Within DFT (PBEsol), iodide of Millon's base (Hg2NI) is found to have an electron effective mass of 0.21 mₑ.

aluminum orthoarsenate (C222_1, no. 20) ((001) plane strained biaxially by -2%) was studied in HLE16, where its electron effective mass equals 0.88 mₑ.

Ge3Cl2Br4 (P-3m1) (+3.6% biaxial strain in the (0001) plane, other dimensions held) was studied in DFT-LDA, where its electron effective mass equals 0.47 mₑ.

Sb4TeSe3Br4 (P3m1, no. 156) was studied in DFT-LDA, where its electron effective mass equals 0.54 mₑ.

SnPt3S8 (C2/m, no. 12) was studied in r²SCAN+rVV10, where its electron effective mass equals 0.43 mₑ.

Within HSE06 hybrid DFT, B1 aluminium nitride (+1.5% axial strain along [001] at fixed cross-section) is found to have an electron effective mass of 0.38 mₑ.

Within DFT (PBEsol), ordered Mg0.5Hg0.25Zn0.25S (I-42m, no. 121) (shear strain of +1.5% between the [100] and [001] directions) is found to have an electron effective mass of 0.19 mₑ.

BaBi2Al2O7 (R32, no. 155) was studied in r²SCAN-L, where its electron effective mass equals 0.90 mₑ.

Within HSE06 hybrid DFT, AuAlTe2 (I-42d, no. 122) is found to have an electron effective mass of 0.09 mₑ.

PbZrS3 (Pm-3m, no. 221) was studied in DFT (PBEsol) (remark: doubtful), where its electron effective mass equals 0.24 mₑ.

SrPtH4 (Immm, no. 71) (shear strain of +1.12% between the [001] and [100] directions) was studied in HISS, where its electron effective mass equals 0.30 mₑ.

Within HSE06 hybrid DFT, ordered Cd0.25Mg0.75S0.625Te0.375 (P3m1, no. 156) ((0001) plane strained biaxially by +1%) is found to have an electron effective mass of 0.27 mₑ.

methane (I-43m, no. 217) (at 1 GPa) was studied in non-SCC DFTB+LJ (tight binding) (remark: doubtful), where its electron effective mass equals 2.84 mₑ.

C4H5N2O3P (P2_1/c, no. 14) (at 4 GPa) was studied in r²SCAN+D3(BJ), where its electron effective mass equals 2.03 mₑ.

Within AM05, Al2TeSe2 (P1, no. 1) (remark: doubtful) is found to have an electron effective mass of 0.40 mₑ.

InGaS3 (P6_1, no. 169) (uniaxial strain ε = -1.5% along [0001]) was studied in r2SCAN meta-GGA, where its electron effective mass equals 0.26 mₑ.